DFT results

Task: estimate the rev-vdW-DF2 result for a single tungsten atom substituted into the ruthenium lattice 0.3 Å beneath the (10-11) face (remark: this method missed its lab check on pure metals).
Answer: substitution energy (W taken from solid W, Ru returned to solid Ru) 0.02 eV and segregation energy (from the like site 4.4 Å deep, negative if this site is favored) 0.29 eV

Task: estimate the r2SCAN+rVV10 result for the band of the bend of CH bonded to two C and Hf (the 2nd highest in wavenumber of 6 such; 2 modes per cell) at the reacting site after the step O-H* + HfCp2Cl2 → O-Hf(C5H5)2Cl* + HCl on α-cristobalite SiO2(101) with 4.9 single silanols per nm² (1.6 nm² cell) (remark: such values missed their lab check in r2SCAN+rVV10; the product may have lower forms).
Answer: harmonic wavenumber (intensity-weighted mean) 1282 cm-1 and harmonic wavenumber with D in place of H 1006 cm-1

Task: estimate the r2SCAN+rVV10//rev-vdW-DF2 result for the reaction Co(iPr-dad)2(g) + 8 SiH2I2(g) → CoSi2(s) + 2 CH3CCH(g) + 3 C2H4(g) + 6 SiI2(g) + 4 HCN(g) + 10 H2(g) + 4 HI(g) (iPr-dad: 1,4-diisopropyl-1,4-diazabutadiene) (remark: this method missed its lab check, putting depositions too far uphill).
Answer: electronic reaction energy 25.66 eV, reaction free energy with each gas at 1 bar (200 °C) 9.58 eV, reaction free energy with each gas at 1 bar (300 °C) 6.69 eV and reaction free energy with each gas at 1 bar (400 °C) 3.79 eV

Task: estimate the HSE06 on r2SCAN geometries result for an In atom (bonded to 6 O; 2.94 Å from the defect) at an O vacancy with one H 4.2 Å away (charge -1; as H on metal; the missing O was bonded to 2 In and 2 Ga; the metals nearest to the vacant site are In at 1.6 Å, Zn at 1.8 Å, Ga at 1.9 Å, Ga at 3.1 Å and Ga at 3.6 Å) in amorphous In-Ga-Zn oxide (In:Ga:Zn = 2:3:1) (remark: such values missed their lab check, which had only other elements; a learned potential made the glass; it may ionize in a larger cell; metals trap two of the electrons, and in HSE06 such forms are almost never as stable as charge +1).
Answer: quadrupole coupling C_Q of ¹¹⁵In 153 MHz